Calculated properties

Within MVS, the (110) surface plane of Sc6Se5 (#12) (10.8 Å film) is found to have a D(E) averaged from about 0.2 eV below to about 0.2 eV above E_F of 0.656 states/eV per atom.
Ag5Al7Cu2 (#187) was studied in DFT-PBEsol, where its D(E) averaged from about 0.4 eV below to about 0.4 eV above E_F equals 0.268 states/eV per atom.
A nanosheet of MoSe4Ti (#8) (2 layers) was studied in r2SCAN+D3(BJ), where its cleavage energy E_cl equals 0.48 J m⁻².
The (100) surface of Cu4Al (I4/m) (8.6 Å film) was studied in DFT-r2SCAN, where its electron work function equals 4.33 eV.
The (110) surface plane of Ba3LaMg4 (#123) (14.6 Å film) was studied in HSEsol (remark: doubtful: it includes the strain energy of another functional's geometry), where its γ_surf equals 0.55 J m⁻².
Within DFT-r2SCAN, the Cd_Cu defect in Cu2I4Zn (#121) (1 in 10) is found to have a total spin moment m_s of the cell of 1 Bohr magnetons and a maximum spin magnetic moment on a single atom of 0.399 Bohr magnetons.
The v_Tl^0 defect in F5Rb4Tl (#79) (40-atom cell, from the pure elements) was studied in DFT-HSE06, where its ΔE_f equals 2.00 eV.
The (110) surface of Pt5Au (P4/mmm) (5.9 Å film) was studied in HISS (remark: doubtful: it includes the strain energy of another functional's geometry), where its γ_surf equals 1.93 J m⁻².
Within r2SCANh, the Rh_Ag defect in chalcopyrite silver indium sulfide (1 in 8) is found to have a calculated widest DOS gap near the Fermi level E_F of 0.739 eV, a calculated energy separation between the highest filled and lowest empty states of 0.000 eV, a total spin moment m_s of the cell of 2 Bohr magnetons and a maximum spin magnetic moment on a single atom of 1.381 Bohr magnetons. Experimentally, undoped AgInS2 (chalcopyrite, I-42d) has a band gap of 1.9 eV.
CaCl8MgSr2 (#71) was studied in rSCAN (remark: doubtful: it includes the strain energy of another functional's geometry), where its mixing enthalpy with respect to Cmmm SrCaCl4 and Cmmm SrMgCl4 equals 2.398 meV per atom.
ordered Sr0.5Ca0.5MoO4 (#119) was studied in PBE0, where its calculated widest DOS gap near the Fermi level E_F equals 6.129 eV and its calculated energy separation between the highest filled and lowest empty states equals 6.129 eV.
Within DFT-PBEsol, Ge12Pt4Sr (#204) is found to have a D(E) averaged from about 0.4 eV below to about 0.4 eV above E_F of 0.467 states/eV per atom.